{"compound": "silicon at the coincidence-lattice interface between Ir(111) and the N-terminated (000-1) face of wurtzite-structure AlN", "system": "one solute atom per 0.77 nm², with AlN strained 1% and 1% to fit a 4:3 surface-cell match at 30° rotation", "method": "RPBE", "remark": "the same calculation in r2SCAN missed its lab check; an idealized interface, with no sites tried inside the AlN; the fracture surfaces are metastable", "ΔW_sep per solute atom (Rice-Wang), solute on the Ir fracture surface, negative for embrittlement [eV]": -0.36}
{"compound": "amorphous SiO2 surface model (OH coverage = 4.1 nm⁻²)", "system": "band of the antisymmetric deformation of CH3 bonded to N (2 modes per cell) at the reacting site after the step O-H* + (O)2Hf(NEtMe)2* → (O)3Hf(NEtMe)* + HNEtMe (earlier: Hf(NEtMe)4 binds at O-H and loses NEtMe as HNEtMe, then the grafted group loses NEtMe as HNEtMe to another O-H), supercell cross-section 1.5 nm²", "method": "rev-vdW-DF2", "remark": "not checked against measurements; one small patch, and a learned potential made the glass; the product may have lower forms", "out-of-plane IR intensity per cell [km/mol]": 2.0}
{"compound": "ZrO2(-111) (monoclinic, hydroxylated, bridging OH at 4.5 nm⁻²)", "system": "C atom (bonded to 3 H and C; one of 4 alike) of intact adsorbed Zr(NEtMe)4, surface coverage 0.75 nm⁻²", "method": "r2SCAN+rVV10", "remark": "a bond of the surface opens", "shortest C–H bond length [Å]": 1.08, "maximum C–H bond length [Å]": 1.09, "C–C bond length [Å]": 1.52, "perpendicular height above the outermost heavy atom of the adsorbate-free substrate [Å]": 2.6}
{"compound": "monoclinic hafnium(IV) oxide", "space_group": "P2_1/c", "system": "Lu(Hf)–Y(Hf) pair, ground-state configuration in each charge state", "method": "r²SCAN", "remark": "the pair may not be bound; its two charges lie on unlike sites or axes; not checked against measurements", "ε(0/2-) − E_v [eV]": 0.28, "pressure derivative of the (0/-2) level position above the valence-band maximum [meV/GPa]": 6, "d[E_C − ε(0/-2)]/dP [meV/GPa]": -1}